Calculated properties

Sr2MgH6 (P-3m1), ion: H, by: vacancy, directions: 1 / a search for hops corrected in HSE06 (with a learned potential, which alone relaxed some or all structures) / Em(V_H) along the lowest-barrier path (HSE06): 0.04 eV